First-principles data

PW6B95-D3(BJ)//ωB97X-D3(BJ) run on gas-phase ligand exchange Pt(CH3)3Cp + BH3 → PtH(CH3)2Cp + BH2CH3 (remark: not checked against measurements) finished: reaction enthalpy at 298 K = -70.4 kJ/mol
ωB97M-V//PBE0-D3(BJ) run on gas-phase reaction La(NEtMe)3 → La(NHMe)(NEtMe)2 + C2H4 (remark: not checked against measurements) finished: reaction enthalpy at 298 K = 83.4 kJ/mol, Gibbs energy of reaction at 298 K and 1 bar = 33 kJ/mol, Gibbs energy of reaction at 500 K and 1 bar = -4 kJ/mol, Gibbs energy of reaction at 700 K and 1 bar = -40 kJ/mol
PBE0-D3(BJ) run on the gas-phase reaction Al(iPr-amd)(C2H5)2 → Al(iPr-amd) + CH3CH2CH2CH3, iPr-amd: N,N'-diisopropylacetamidinate (remark: not checked against measurements) finished: reaction enthalpy at 298 K = 161.2 kJ/mol, reaction entropy at 298 K and 1 bar = 169 J/(mol K)
CCSD(T)//PBE0-D3(BJ) run on gas-phase reaction C6H6 → cyclo[CCHCHCHCHCH] + H finished: reaction enthalpy at 298 K = 470.5 kJ/mol
CCSD(T)//PBE0-D3(BJ) run on gas-phase reaction AlH2(iPr) → AlH3 + propene (remark: not checked against measurements) finished: reaction enthalpy at 298 K = 94.3 kJ/mol
CCSD(T)//ωB97X-D3(BJ) run on gas-phase ligand exchange between MoCl5 and SiH2I2 to form MoCl4I and SiH2ClI (remark: not checked against measurements) finished: reaction enthalpy at 298 K = -30.7 kJ/mol
r2SCAN-D4//ωB97X-D3(BJ) run on gas-phase reaction SiCl3(CH2CH2CH3) + Si(OH)(CH3)(OSiH3)2 → Si(CH3)(OSiH3)2(OSiCl2(CH2CH2CH3)) + HCl, second reactant: a molecular model of a silanol beside a methyl; surface modeled: a low-k organosilicate (remark: not checked against measurements) finished: reaction enthalpy at 298 K = -43.3 kJ/mol
PBE0-D3(BJ) run on gas-phase reaction In(OiPr)3 → In(OH)(OiPr)2 + propene (remark: not checked against measurements) finished: reaction enthalpy at 298 K = 71.5 kJ/mol, reaction entropy at 298 K and 1 bar = 198 J/(mol K)
RPBE//PBE0-D3(BJ) run on the gas-phase reaction SiI3N(C(CH3)(NCH3))(CH3) → SiIN(C(CH3)(NCH3))(CH3) + I2 (remark: not checked against measurements) finished: reaction enthalpy at 298 K = 177.2 kJ/mol
PBE0-D3(BJ)//ωB97X-D3(BJ) run on gas-phase reaction Si(CH3)2(N(CH3)2)2 + SiH3OH → Si(CH3)2(OSiH3)(N(CH3)2) + HN(CH3)2, second reactant: a molecular model of a lone silanol, in its smallest model; surface modeled: silica (remark: not checked against measurements) finished: reaction enthalpy at 298 K = -64.1 kJ/mol
r2SCAN+rVV10//PBE0-D3(BJ) run on gas-phase reaction TiI3 → TiI2 + I (remark: not checked against measurements) finished: reaction enthalpy at 298 K = 301.1 kJ/mol
r2SCAN-D4//PBE0-D3(BJ) run on gas-phase reaction CH3CH(CH3)NCHCHNC(CH2)CH3 → CH3CHNCHCHNC(CH2)CH3 + CH3 finished: reaction enthalpy at 298 K = 245.0 kJ/mol
r2SCAN-D4//PBE0-D3(BJ) run on gas-phase reaction Ti(iPr)(NMe2)3 → TiH(NMe2)3 + propene (remark: not checked against measurements) finished: reaction enthalpy at 298 K = 106.4 kJ/mol
r2SCAN-D4//PBE0-D3(BJ) run on gas-phase reaction AsH3 + H2O → AsH2(OH) + H2 (remark: not checked against measurements) finished: reaction enthalpy at 298 K = 44.7 kJ/mol
PBE0-D3(BJ)//ωB97X-D3(BJ) run on the gas-phase ligand exchange Pt(CH2CHCH2)2 + Zn(C2H5)2 → Pt(CH2CHCH2)(C2H5) + Zn(CH2CHCH2)(C2H5) (remark: not checked against measurements) finished: reaction enthalpy at 298 K = 94.3 kJ/mol
PBE0-D3(BJ)//ωB97X-D3(BJ) run on the gas-phase abstraction ZrCl4 + CH3 → ZrCl3 + CH3Cl (remark: the same calculation in ωB97M-V missed its lab check on transition metals' reaction enthalpies) finished: reaction enthalpy at 298 K = 122.5 kJ/mol
ωB97M(2)//PBE0-D3(BJ) run on gas-phase reaction Zn(OiPr)2 + H2S → Zn(OiPr)(SH) + iPrOH (remark: not checked against measurements) finished: reaction enthalpy at 298 K = -52.0 kJ/mol
r2SCAN-D4//PBE0-D3(BJ) run on the gas-phase reaction Co(iPr-amd)3 + H2O → Co(OH)(iPr-amd)2 + HiPr-amd, iPr-amd: N,N'-diisopropylacetamidinato (remark: not checked against measurements; a ground state's spin is unsure) finished: reaction enthalpy at 298 K = 43.1 kJ/mol
RPBE//PBE0-D3(BJ) run on gas-phase reaction Ru(dmbd)(CO)3 → Ru(CO)3 + dmbd, dmbd: 2,3-dimethylbutadiene (remark: not checked against measurements) finished: reaction enthalpy at 298 K = 197.2 kJ/mol
ωB97M-V//PBE0-D3(BJ) in PySCF run on gas-phase reaction InH2(NEt2) → InH3 + EtN=CHMe (remark: not checked against measurements) finished: reaction enthalpy at 298 K = 86.7 kJ/mol
r2SCAN-D4//PBE0-D3(BJ) run on gas-phase reaction Y(EtCp)3 + NH3 → Y(EtCp)2(NH2) + EtCpH (remark: not checked against measurements) finished: reaction enthalpy at 298 K = 79.0 kJ/mol
CCSD(T)//PBE0-D3(BJ) run on gas-phase reaction BiH2(vinyl) → BiH + C2H4 (remark: not checked against measurements; spin-orbit coupling is treated only roughly) finished: reaction enthalpy at 298 K = -22.9 kJ/mol
ωB97M-V//PBE0-D3(BJ) run on gas-phase reaction AsH2(OtBu) → AsH + tBuOH (remark: not checked against measurements) finished: reaction enthalpy at 298 K = 122.0 kJ/mol, Gibbs energy of reaction at 298 K and 1 bar = 77 kJ/mol, Gibbs energy of reaction at 500 K and 1 bar = 46 kJ/mol, Gibbs energy of reaction at 700 K and 1 bar = 15 kJ/mol
ωB97M-V//PBE0-D3(BJ) run on the gas-phase reaction RuCp(dmpd) + H2 → RuCpH + Hdmpd, dmpd: 2,4-dimethylpentadienyl (remark: not checked against measurements; unsure, as CCSD(T) disagrees) finished: reaction enthalpy at 298 K = 267.9 kJ/mol, Gibbs energy of reaction at 298 K and 1 bar = 236 kJ/mol, Gibbs energy of reaction at 500 K and 1 bar = 216 kJ/mol, Gibbs energy of reaction at 700 K and 1 bar = 197 kJ/mol
CCSD(T)//PBE0-D3(BJ) run on the gas-phase reaction SiF4 + H2O → SiF3(OH) + HF finished: reaction enthalpy at 298 K = 31.3 kJ/mol
ωB97M(2)//PBE0-D3(BJ) run on the gas-phase reaction BiH2(iBu) → BiH3 + Me2C=CH2 (remark: not checked against measurements) finished: reaction enthalpy at 298 K = 82.9 kJ/mol
ωB97M-V//ωB97X-D3(BJ) run on the gas-phase addition WOCl4 + SiH4 → W(SiH3)(OH)Cl4 (remark: not checked against measurements; a species has a lower, rearranged form) finished: reaction enthalpy at 298 K = 61.8 kJ/mol, Gibbs energy of reaction at 100 °C and 1 bar = 114.9 kJ/mol, Gibbs energy of reaction at 200 °C and 1 bar = 129.0 kJ/mol, Gibbs energy of reaction at 300 °C and 1 bar = 142.9 kJ/mol, Gibbs energy of reaction at 400 °C and 1 bar = 156.6 kJ/mol
ωB97M(2)//PBE0-D3(BJ) run on gas-phase reaction Ir(MeCp)(cod) + H2 → IrH(cod) + MeCpH, cod: 1,5-cyclooctadiene (remark: not checked against measurements) finished: reaction enthalpy at 298 K = 268.9 kJ/mol
CCSD(T)//PBE0-D3(BJ) run on gas-phase reaction GaH2(iPr) → GaH3 + propene (remark: not checked against measurements) finished: reaction enthalpy at 298 K = 93.3 kJ/mol
CCSD(T)//PBE0-D3(BJ) run on gas-phase reaction CH3OH → HCHO + H2 (remark: not checked against measurements) finished: reaction enthalpy at 298 K = 91.3 kJ/mol
ωB97M-V//PBE0-D3(BJ) run on gas-phase reaction CH3CCCCH → CH2CCCCH + H finished: reaction enthalpy at 298 K = 367.3 kJ/mol
ωB97M(2)//PBE0-D3(BJ) run on gas-phase reaction SiMe4 + H2O → SiMe3(OH) + CH4 finished: reaction enthalpy at 298 K = -102.9 kJ/mol